gaseous AsMe2(SMe), name: (methanethiolato)dimethylarsine by G0W0@ωB97X-D3(BJ)//ωB97X-D3(BJ) (remark: not checked against measurements) => binding energy of the occupied level numbered 10 from the HOMO, degenerate sets counted once 20.3 eV, binding energy of the occupied level numbered 11 from the HOMO, degenerate sets counted once 22.3 eV, binding energy of the occupied level numbered 12 from the HOMO, degenerate sets counted once 23.3 eV, binding energy of the occupied level numbered 13 from the HOMO, degenerate sets counted once 24.2 eV